Calculated properties

Calculations on electron transport in ordered CuGaTe$_{0.5}$S$_{1.5}$ (C2) with HSE06+SOC yield a Seebeck coefficient at 900 K and a carrier concentration of 1e+18 cm⁻³ of -426 μV/K, a Seebeck coefficient at 900 K and a carrier concentration of 1e+19 cm⁻³ of -236 μV/K and a Seebeck coefficient at 900 K and a carrier concentration of 1e+20 cm⁻³ of -97 μV/K.

Calculations on holes in MgPTe3 (C2/m) with r²SCAN+SOC (remark: The undoped crystal's own electrons and holes change the coefficient by 10 μV/K or more up to 10¹⁸ per cm³ at 900 K, and the second set's often at heavier doping and lower temperature too. Those values hang on the gap, and on giving electrons and holes the same relaxation time. r2SCAN usually makes a gap too narrow. HSE06 gives these bands a gap of 1.44 eV) yield a Seebeck coefficient at 900 K and a carrier concentration of 1e+18 cm⁻³ of 498 μV/K, a Seebeck coefficient at 900 K and a carrier concentration of 1e+19 cm⁻³ of 502 μV/K, a Seebeck coefficient at 900 K and a carrier concentration of 1e+20 cm⁻³ of 308 μV/K and a Seebeck coefficient at 900 K and a carrier concentration of 1e+21 cm⁻³ of 124 μV/K.

With r²SCAN+SOC, we obtain for holes in Bi2MgTe4 (R-3m) (remark: The undoped crystal's own electrons and holes change the coefficient by 10 μV/K or more up to 10¹⁹ per cm³ at 600 K and up to 10²⁰ at 900 K, and the second set's often at heavier doping and lower temperature too. Those values, of which some even have their sign reversed, hang on the gap, and on giving electrons and holes the same relaxation time. r2SCAN usually makes a gap too narrow. HSE06 gives these bands a gap of 0.32 eV) a Seebeck coefficient at 900 K and a carrier concentration of 1e+18 cm⁻³ of -44 μV/K, a Seebeck coefficient at 900 K and a carrier concentration of 1e+19 cm⁻³ of 63 μV/K, a Seebeck coefficient at 900 K and a carrier concentration of 1e+20 cm⁻³ of 234 μV/K and a Seebeck coefficient at 900 K and a carrier concentration of 1e+21 cm⁻³ of 142 μV/K.

With r²SCAN+SOC, we obtain for electron transport in BaMg$_{2}$P$_{2}$ (P$\bar{3}$m1) a Seebeck coefficient at 900 K and a carrier concentration of 1e+18 cm⁻³ of -674 μV/K, a Seebeck coefficient at 900 K and a carrier concentration of 1e+19 cm⁻³ of -476 μV/K, a Seebeck coefficient at 900 K and a carrier concentration of 1e+20 cm⁻³ of -282 μV/K and a Seebeck coefficient at 900 K and a carrier concentration of 1e+21 cm⁻³ of -111 μV/K.

Calculations on holes in CdSnAsP (R3m) with r²SCAN+SOC (remark: The undoped crystal's own electrons and holes change the coefficient by 10 μV/K or more up to 10²⁰ per cm³ at 300 K, up to 10²⁰ at 600 K and up to 10²⁰ at 900 K, and the second set's often at heavier doping and lower temperature too. Those values, of which some even have their sign reversed, hang on the overlap, and on giving electrons and holes the same relaxation time. r2SCAN can close a real gap. HSE06 gives these bands a gap of 0.05 eV) yield a Seebeck coefficient at 900 K and a carrier concentration of 1e+18 cm⁻³ of -51 μV/K, a Seebeck coefficient at 900 K and a carrier concentration of 1e+19 cm⁻³ of -45 μV/K, a Seebeck coefficient at 900 K and a carrier concentration of 1e+20 cm⁻³ of 21 μV/K and a Seebeck coefficient at 900 K and a carrier concentration of 1e+21 cm⁻³ of 90 μV/K.

Calculations on holes in CuScZrS4 (Imma) with HSE06+SOC yield a Seebeck coefficient at 900 K and a carrier concentration of 1e+18 cm⁻³ of 314 μV/K, a Seebeck coefficient at 900 K and a carrier concentration of 1e+19 cm⁻³ of 481 μV/K, a Seebeck coefficient at 900 K and a carrier concentration of 1e+20 cm⁻³ of 294 μV/K and a Seebeck coefficient at 900 K and a carrier concentration of 1e+21 cm⁻³ of 122 μV/K.

Calculations on electron transport in AgLa$_{3}$S$_{7}$Sn (P6$_{3}$) with r²SCAN+SOC yield a Seebeck coefficient at 900 K and a carrier concentration of 1e+18 cm⁻³ of -748 μV/K, a Seebeck coefficient at 900 K and a carrier concentration of 1e+19 cm⁻³ of -549 μV/K, a Seebeck coefficient at 900 K and a carrier concentration of 1e+20 cm⁻³ of -351 μV/K and a Seebeck coefficient at 900 K and a carrier concentration of 1e+21 cm⁻³ of -152 μV/K.

Calculations on electron transport in AgCu$_{2}$PSe$_{4}$ (I$\bar{4}$2m) with HSE06+SOC yield a Seebeck coefficient at 900 K and a carrier concentration of 1e+18 cm⁻³ of -492 μV/K, a Seebeck coefficient at 900 K and a carrier concentration of 1e+19 cm⁻³ of -309 μV/K, a Seebeck coefficient at 900 K and a carrier concentration of 1e+20 cm⁻³ of -184 μV/K and a Seebeck coefficient at 900 K and a carrier concentration of 1e+21 cm⁻³ of -96 μV/K.

With r²SCAN+SOC, we obtain for mobile holes (h⁺) in PS$_{2}$ScSe$_{2}$ (P$\bar{1}$) a Seebeck coefficient at 900 K and a carrier concentration of 1e+18 cm⁻³ of 788 μV/K, a Seebeck coefficient at 900 K and a carrier concentration of 1e+19 cm⁻³ of 591 μV/K, a Seebeck coefficient at 900 K and a carrier concentration of 1e+20 cm⁻³ of 393 μV/K and a Seebeck coefficient at 900 K and a carrier concentration of 1e+21 cm⁻³ of 202 μV/K.

With HSE06+SOC, we obtain for electron transport in Ba$_{4}$ORbSb$_{3}$ (I4/mcm) a Seebeck coefficient at 900 K and a carrier concentration of 1e+18 cm⁻³ of -753 μV/K, a Seebeck coefficient at 900 K and a carrier concentration of 1e+19 cm⁻³ of -557 μV/K, a Seebeck coefficient at 900 K and a carrier concentration of 1e+20 cm⁻³ of -357 μV/K and a Seebeck coefficient at 900 K and a carrier concentration of 1e+21 cm⁻³ of -150 μV/K.

Calculations on mobile holes (h⁺) in BeCdTe$_{2}$ (Pmn2$_{1}$) with HSE06+SOC yield a Seebeck coefficient at 900 K and a carrier concentration of 1e+18 cm⁻³ of 592 μV/K, a Seebeck coefficient at 900 K and a carrier concentration of 1e+19 cm⁻³ of 395 μV/K, a Seebeck coefficient at 900 K and a carrier concentration of 1e+20 cm⁻³ of 212 μV/K and a Seebeck coefficient at 900 K and a carrier concentration of 1e+21 cm⁻³ of 69 μV/K.

With HSE06+SOC, we obtain for mobile holes (h⁺) in CsF$_{5}$PdRb$_{2}$ (P4/mbm) (remark: The holes are so heavy that they may hop rather than move in bands, which the calculation assumes) a Seebeck coefficient at 900 K and a carrier concentration of 1e+18 cm⁻³ of 858 μV/K, a Seebeck coefficient at 900 K and a carrier concentration of 1e+19 cm⁻³ of 661 μV/K, a Seebeck coefficient at 900 K and a carrier concentration of 1e+20 cm⁻³ of 462 μV/K and a Seebeck coefficient at 900 K and a carrier concentration of 1e+21 cm⁻³ of 262 μV/K.

With r²SCAN+SOC, we obtain for n-type carriers in Ag2CuPTe4 (No. 82) (remark: The undoped crystal's own electrons and holes change the coefficient by 10 μV/K or more up to 10¹⁹ per cm³ at 300 K, up to 10²⁰ at 600 K and up to 10²⁰ at 900 K, and the second set's often at heavier doping and lower temperature too. Those values, of which some even have their sign reversed, hang on the overlap, and on giving electrons and holes the same relaxation time. r2SCAN can close a real gap. HSE06 gives these bands a gap of 0.37 eV) a Seebeck coefficient at 900 K and a carrier concentration of 1e+18 cm⁻³ of 28 μV/K, a Seebeck coefficient at 900 K and a carrier concentration of 1e+19 cm⁻³ of 19 μV/K, a Seebeck coefficient at 900 K and a carrier concentration of 1e+20 cm⁻³ of -56 μV/K and a Seebeck coefficient at 900 K and a carrier concentration of 1e+21 cm⁻³ of -94 μV/K.

Calculations on electron transport in BaS$_{2}$Zn (Pnma) with r²SCAN+SOC yield a Seebeck coefficient at 900 K and a carrier concentration of 1e+18 cm⁻³ of -556 μV/K, a Seebeck coefficient at 900 K and a carrier concentration of 1e+19 cm⁻³ of -359 μV/K and a Seebeck coefficient at 900 K and a carrier concentration of 1e+20 cm⁻³ of -179 μV/K.

With HSE06+SOC, we obtain for electrons in HgSO4 (Pmn21) a Seebeck coefficient at 900 K and a carrier concentration of 1e+18 cm⁻³ of -519 μV/K, a Seebeck coefficient at 900 K and a carrier concentration of 1e+19 cm⁻³ of -323 μV/K and a Seebeck coefficient at 900 K and a carrier concentration of 1e+20 cm⁻³ of -144 μV/K.

Calculations on electrons in RbDyS2 (R-3m) with r²SCAN+SOC yield a Seebeck coefficient at 900 K and a carrier concentration of 1e+18 cm⁻³ of -676 μV/K, a Seebeck coefficient at 900 K and a carrier concentration of 1e+19 cm⁻³ of -478 μV/K, a Seebeck coefficient at 900 K and a carrier concentration of 1e+20 cm⁻³ of -283 μV/K and a Seebeck coefficient at 900 K and a carrier concentration of 1e+21 cm⁻³ of -115 μV/K.